DFT results

We ran r2SCAN on a carbon atom occupying an oxygen lattice site complexed with a carbon atom occupying an oxygen lattice site in monoclinic hafnium oxide (space group P2₁/c) (charge 0, on the O site with 4 Hf at 2.14 to 2.25 Å and the O site with 3 Hf at 2.04 to 2.14 Å, atom: Hf with 5 O at 2.02 to 2.42 Å and 2 C at 2.14 to 2.18 Å, 2.1 Å from the defect) and found that its ground-state Bader charge of Hf is 2.42 e and its change in Hf Bader charge relative to the perfect crystal is -0.23 e.
When a vacancy of O in HfSiO4 (space group I41/amd) (charge +2, atom: Hf with 7 O at 1.99 to 2.27 Å, 2.3 Å from the defect) is calculated with r2SCAN, the ground-state Bader charge of Hf is 2.70 e and the change in Hf Bader charge relative to the perfect crystal is -0.04 e.
We ran r2SCAN on a Hf atom (bonded to 6 O at 1.95 to 2.74 Å and 1 F at 2.23 Å; bonded to the added F; 3.2 Å into the orthorhombic Hf0.5Zr0.5O2 from the electrode's outer plane that the polarization points away from) at F on O's site (1.9 Å into the orthorhombic Hf0.5Zr0.5O2 from the electrode's outer plane that the polarization points away from) in a stack of slab of orthorhombic Hf₀.₅Zr₀.₅O₂ between the (001) faces of two tungsten electrodes, with a further 6.0 O atoms per square nanometre (remark: one small model of the interface; the stack has a lower, rebuilt form) and found that its Bader charge on Hf in the ground state is 2.71 e and its electron gain on the core-hole atom in bands within about 1 eV of the Fermi level is 0.29.
We ran r2SCAN on a zirconium vacancy in HZO (space group Pc) (polar orthorhombic phase, Hf and Zr in alternate (001) planes, charge -2) and found that its mean Bader charge per atom for 4 Hf atoms lying 3.4 Å from the defect center is 2.65 e, its Bader atomic charge at a single Zr site (distance to defect centre: 3.4 Å) is 2.66 e, its Bader atomic charge at a single Zr site (distance to defect centre: 3.5 Å) is 2.66 e, its mean Bader charge per atom for 2 O atoms lying 3.6 Å from the defect center is -1.32 e and its Bader atomic charge at a single Zr site (distance to defect centre: 3.8 Å) is 2.63 e.
We ran r2SCAN on a Hf atom (bonded to 5 O at 1.90 to 2.31 Å; 2.3 Å from the defect's centre; 3.0 Å into the monoclinic HfO2(010) from the electrode's outer plane) at an O vacancy (2.0 Å into the monoclinic HfO2(010) from the electrode's outer plane) in a stack of TiN(001)/m-HfO₂(010)/TiN(001) (+3.7 O/nm²) (remark: one small model of the interface; a lower structure may be missing) and found that its Bader charge on Hf in the ground state is 2.62 e and its electron gain on the core-hole atom in bands within about 1 eV of the Fermi level is 0.53.
When a Hf atom (in H6HfN3; bonded to 3 N, and to 3 N of the surface) of the adsorbed product of the step N-HfCl(NH2)2* + NH3 → N-Hf(NH2)3* + HCl (earlier: HfCl4 binds at N-H and loses Cl as HCl, then NH3 replaces the grafted group's Cl with NH2, releasing HCl (twice)) on β-Si₃N₄(0001) (6.0 NH₂/nm², 6.0 NH/nm²) (coverage 0.67 per nm²) is calculated with r²SCAN on r²SCAN+rVV10 geometries (remark: the product may have lower forms), the Bader charge on Hf in the ground state is 2.49 e, the net Bader charge of the core-ionized hafnium atom, core-hole charge included is 2.54 e and the gain in QTAIM electron population of the adsorbate due to the core hole (exaggerates the charge transfer) is 0.43.
When a Hf atom (in Cl3Hf; bonded to 3 Cl, and to Si of the surface) of the adsorbed product of the step Si-H* + HfCl4 → Si-HfCl3* + HCl on H/4H-SiC(0001) (1 ML, atop Si) (coverage 1.02 per nm²) is calculated with r²SCAN on r²SCAN+rVV10 geometries (remark: the product may have lower forms), the Bader charge on Hf in the ground state is 2.15 e, the net Bader charge of the core-ionized hafnium atom, core-hole charge included is 1.94 e and the gain in QTAIM electron population of the adsorbate due to the core hole (exaggerates the charge transfer) is 0.60.
When a Hf atom (in Cl3Hf; bonded to 3 Cl, and to 2 Ru and Al of the surface) of reacted HfCl4 (split into Cl3Hf (on Al and Ru) and Cl (on Al and Ru)) on bare (110) face of RuAl (coverage 1.00 per nm²) is calculated with r²SCAN on r²SCAN+rVV10 geometries (remark: other products may be lower), the Bader charge on Hf in the ground state is 2.00 e, the net Bader charge of the core-ionized hafnium atom, core-hole charge included is 1.69 e and the gain in QTAIM electron population of the adsorbate due to the core hole (exaggerates the charge transfer) is 1.10.
When a Hf atom (bonded to 4 O, and to O of the surface) of intact adsorbed Hf(OMe)4 on OH-terminated amorphous SiO₂ (4.1 OH nm⁻²) (coverage 0.69 per nm²) is calculated with r²SCAN on r²SCAN+rVV10 geometries (remark: one small patch, and a learned potential made the glass; the surface is metastable, as it has a lower form), the Bader charge on Hf in the ground state is 2.57 e, the net Bader charge of the core-ionized hafnium atom, core-hole charge included is 2.71 e and the gain in QTAIM electron population of the adsorbate due to the core hole (exaggerates the charge transfer) is 0.14.
We ran r2SCAN on vacancy-mediated hafnium diffusion in titanium trialuminide (space group I4/mmm) (on Al's site, paired with a vacancy of Al) and found that its Bader charge on Hf in the most stable configuration is 0.67 e, its magnetic moment of Hf in the lowest-energy state is 0.03 Bohr magnetons, its defect-induced volume change upon relaxation, lowest-energy state is 3.4 Å3, its closest Hf-Ti contact in the lowest-energy structure is 2.82 Å and its closest Hf-Al contact in the lowest-energy structure is 2.82 Å.
We ran r2SCAN on a Hf atom (bonded to 8 O at 2.07 to 2.48 Å; 5.1 Å into the amorphous HfO2 from the electrode's outer plane) in a stack of Ti₃AlC(001)–amorphous HfO₂–Ti₃AlC(001) junction (remark: one small model of the interface; the stack's own moments are left out) and found that its Bader charge on Hf in the ground state is 2.71 e.
When Hf_Ta at the unstable stacking fault along the 1/2[1-11] slip path on (110) in tantalum (space group Im-3m) is calculated with r2SCAN, the QTAIM charge of Hf in the site adjacent to the fault plane is 0.87 e, the distance between hafnium and its closest atom, for Hf on the site nearest the fault plane is 2.903 Å, the Bader charge of Hf far from the fault is 0.94 e, the nearest-neighbor distance of Hf far from the fault is 2.92 Å and the defect relaxation volume away from the fault, in the bulk-like region is 3.4 Å3.
We ran r²SCAN on r²SCAN+rVV10 geometries on a Hf atom (bonded to 4 Cl, and to N of the surface) of intact adsorbed HfCl4 on bare cubic TaN(100), distorted (coverage 0.65 per nm²) (remark: the thin slab distorts; the surface is metastable, as it has a lower form) and found that its Bader charge on Hf in the ground state is 1.94 e, its net Bader charge of the core-ionized hafnium atom, core-hole charge included is 1.60 e and its gain in QTAIM electron population of the adsorbate due to the core hole (exaggerates the charge transfer) is 1.22.
When substitutional Hf on the Al site at the (111) intrinsic stacking fault in aluminum (space group Fm-3m) is calculated with r²SCAN (VASP), the QTAIM charge of Hf in the site adjacent to the fault plane is 0.7 e, the minimum Hf–Al separation for the site nearest the fault plane is 2.841 Å, the off-center displacement of Hf at the site closest to the fault plane is 0.09 Å, the Bader charge of Hf far from the fault is 0.6 e, the shortest Hf–Al bond length far from the fault is 2.855 Å and the Hf off-site displacement (far from the fault plane) is 0.00 Å.
We ran r2SCAN on Hf_Ti in a-Ti₄₂C₁₇N₄₁ (mean over sites) (remark: a learned potential made the glass) and found that its Bader charge of Hf is 2.16 e, its Hf Bader volume is 11.0 Å3, its on-site magnetic moment of Hf is 0.0 Bohr magnetons and its nearest-neighbour distance from Hf is 2.06 Å.
We ran r2SCAN on Hf_Ta in a-TaN (mean over sites) (remark: a learned potential made the glass) and found that its Bader charge of Hf is 1.92 e, its Hf Bader volume is 11.6 Å3, its on-site magnetic moment of Hf is 0.0 Bohr magnetons and its nearest-neighbour distance from Hf is 2.09 Å.